| formula | space group | case | theory | remark | formation energy E$_{f}$ [eV] |
|---|---|---|---|---|---|
| AlCu$_{3}$Pt | R3m | neutral missing Cu atom (v$_{\mathrm{Cu}}$) (next to 3 Al and 9 Cu), 35-atom simulation cell, with respect to the elemental phases | r2SCAN+SOC | doubtful: it includes the strain energy of another functional's geometry | 1.2 |
| Ga$_{8}$N$_{7}$P | Cm | neutral missing Ga atom (v$_{\mathrm{Ga}}$) (site 5 of 6), 32-atom simulation cell, with respect to the elemental phases | MS1 | doubtful: it includes the strain energy of another functional's geometry | 5.5 |
| InGa6P7 | R3 | neutral P-on-Ga antisite (site 1 of 2), 28-atom cell, from the pure elements | PBEsol+D3(BJ) | doubtful: it includes the strain energy of another functional's geometry | 2.7 |
| SrSi2-type BaSi$_{2}$ | - | neutral missing Si atom (v$_{\mathrm{Si}}$), 48-atom host supercell, Ba-rich regime | r2SCAN+SOC | doubtful: it includes the strain energy of another functional's geometry | 0.4 |
| Fe$_{2}$Y$_{3}$B$_{2}$N$_{3}$ | I4/mmm | neutral missing Fe atom (v$_{\mathrm{Fe}}$), 50-atom simulation cell, with respect to the elemental phases | HSE06 | doubtful: it includes the strain energy of another functional's geometry | 1.8 |
| Ag$_{5}$La | F-43m | neutral missing Ag atom (v$_{\mathrm{Ag}}$) (6-fold site), 24-atom host supercell, La-rich regime | HSE06 | doubtful: it includes the strain energy of another functional's geometry | 0.4 |
| Li$_{2}$SiO$_{3}$ | Cmc2$_{1}$ | neutral Li-on-Si antisite (Li$_{\mathrm{Si}}$), 36-atom simulation cell, with respect to the elemental phases | PBEsol | - | 10.2 |
| Cd$_{2}$SSe | Pm | neutral interstitial Li (Li$_{\mathrm{i}}$), 24-atom simulation cell, with respect to the elemental phases | PET-OMAD-S (machine-learned potential) | - | -0.9 |
| Pb7Se3Te4 | Cm | neutral Se vacancy (site 2 of 3), 42-atom cell, from the pure elements | LDA | doubtful: it includes the strain energy of another functional's geometry | 2.5 |
| Zr$_{3}$HfS$_{7}$Se | P3m1 | neutral missing S atom (v$_{\mathrm{S}}$) (site 1 of 7), 36-atom simulation cell, with respect to the elemental phases | SevenNet-0+D3(BJ) (machine-learned potential) | - | 2.9 |
| Bi$_{2}$ZnRa$_{2}$ | C2/c | neutral missing Bi atom (v$_{\mathrm{Bi}}$), 30-atom simulation cell, with respect to the elemental phases | r2SCAN | - | 2.7 |
| Pt$_{9}$Ti$_{2}$Sc | P4/mmm | neutral interstitial B (B$_{\mathrm{i}}$), 24-atom simulation cell, with respect to the elemental phases | PBEsol | - | 1.1 |
| GaZn$_{2}$Pd$_{4}$Mg | P4/mmm | neutral missing Zn atom (v$_{\mathrm{Zn}}$) (next to 4 Ga and 8 Pd), 32-atom simulation cell, with respect to the elemental phases | PBEsol | - | 1.2 |
| ScAsS | P4/nmm | neutral Sc vacancy, 48-atom cell, from the pure elements | r2SCAN | doubtful | 6.6 |
| GaZn$_{3}$Sr$_{4}$ | Pmm2 | neutral missing Zn atom (v$_{\mathrm{Zn}}$) (site 1 of 3), 32-atom simulation cell, with respect to the elemental phases | MACE-MPA-0 (machine-learned potential) | doubtful: it relaxed to a cell whose proportions differ from the given one's by over 8% | 0.7 |
| W$_{5}$Ti$_{3}$ | C2/m | neutral Ti-on-W antisite (Ti$_{\mathrm{W}}$) (next to 2 Ti and 6 W), 24-atom host supercell, Ti-rich regime | HSE06 | doubtful: it includes the strain energy of another functional's geometry | 0.2 |
| AuAg14Bi | Amm2 | neutral Ag vacancy (site 5 of 7), 32-atom cell, from the pure elements | PBEsol | - | 1.1 |
| In3Al3As4Sb2 | Cm | neutral O interstitial, 36-atom cell, from the pure elements | AM05 | doubtful: it includes the strain energy of another functional's geometry | -1.8 |
| AlGaTi | I4$_{1}$/amd | neutral Ti-on-Al antisite (Ti$_{\mathrm{Al}}$), 24-atom simulation cell, with respect to the elemental phases | PBEsol | - | 0.7 |
| MoWSi$_{2}$ | P4mm | neutral Mo-on-W antisite (Mo$_{\mathrm{W}}$), 32-atom simulation cell, with respect to the elemental phases | OFR2 | doubtful: it includes the strain energy of another functional's geometry | -0.3 |
| BaLaMn2S5 | P4/mmm | neutral La vacancy, 36-atom cell, from the pure elements | r2SCAN+rVV10 | not the ground state | 8.6 |
| GeSi3C3Sn | P3m1 | neutral H interstitial, 48-atom cell, from the pure elements | PET-OMat-S (machine-learned potential) | doubtful: the cells may differ in a second way, such as a distortion that only some of them made, so their differences needn't come from the stated change | -0.8 |
| Pt$_{2}$TiHfSe$_{8}$ | P2/m | neutral missing Se atom (v$_{\mathrm{Se}}$) (site 2 of 4), 24-atom simulation cell, with respect to the elemental phases | MACE-MPA-0 (machine-learned potential) | doubtful: it includes the strain energy of another functional's geometry | 1.6 |
| Mo$_{3}$WS$_{6}$Te$_{2}$ | Pm | neutral interstitial H (H$_{\mathrm{i}}$), 24-atom simulation cell, with respect to the elemental phases | rVV10 | - | 1.2 |